Computed values

## interface between Pt(111) and W₂C(111)
r²SCAN+rVV10 results
interfacial spacing d: 1.75 Å

## epitaxial SrHfO₃/Ge(100) junction, with 4 added O atoms
r²SCAN+rVV10 results
remark: an idealized interface; not checked against measurements
inverse interfacial capacitance density in the optical limit: 7.4 m²/F
extra SiO₂-equivalent thickness with electronic screening only: 2.6 Å